Calculated properties

At the DFT-PBEsol level, ScVFe2 [P4/mmm] shows a calculated band gap of 0.0 eV. According to DFT-PBEsol, the neutral O vacancy (V_O) (site 1 of 3) in monoclinic LaTeO4F [C2/m, #12] (28-atom cell, from the pure elements) has a defect formation energy of 0.4 eV. According to TM, orthorhombic Ga5InP6 [Pmm2, #25] has a calculated widest gap near the Fermi level of 1.453 eV and a calculated gap between filled and empty levels of 1.453 eV. At the DFT-r2SCAN level, a monoclinic CuIr(100) slab [C2/m, #12] (10.7 Å film) shows a calculated band gap of 0.0 eV. According to r2SCAN+D3(BJ), a sheet of HgGaTeI [P3m1] (2 layers) has a hole mass (harmonic mean over directions) of 3.265 m_e. At the DFT-r2SCAN level, a neutral Cu vacancy in CaRhCu4 [F-43m] (24-atom cell) shows a mean outward shift of the defect site's first shell of neighbours of 0.046 Å and a largest shift of a host atom of 0.173 Å. At the MACE-MPA-0+D3(BJ) (machine-learned potential) level, monoclinic ordered Mg0.5Cd0.5Te0.75S0.25 [Cm, #8] shows an energy of formation of -0.7 eV/atom. At the DFT-r2SCAN level, orthorhombic Ir3Co3Nb2 [Fmmm, #69] shows a density of 14.51 g/cm³, a mean distance to the nearest neighbour of 2.662 Å, a lattice constant a of 7.494 Å, a lattice constant b of 7.564 Å, a lattice constant c of 7.584 Å and a mean distance from Ir to its 12 nearest neighbours of 2.668 Å. At the DFT-r2SCAN level, a Re atom occupying a Co lattice site (Re_Co) in L12 Co3Ta [Pm-3m, #221] (1 in 24) (remark: doubtful: it includes the strain energy of another functional's geometry) shows a substitution energy of 0.7 eV. At the DFT-r2SCAN level, the neutral Ti vacancy (V_Ti) (site 2 of 2) in monoclinic Nb3Ti4N7 [C2/m, #12] (42-atom cell, from the pure elements) shows a defect formation energy of 2.6 eV. According to DFT-r2SCAN, a tetragonal NiRu4V3(100) slab [I4/mmm, #139] (6.3 Å film) has a mean distance to the nearest neighbour of 2.468 Å, a distance between the film's outermost nuclei of 4.426 Å and a shortest distance between two atoms of 2.423 Å. According to DFT-HSE06, the (100) surface of NbAsO5 [P4/n] (16.5 Å film) has an ionization energy of 8.9 eV.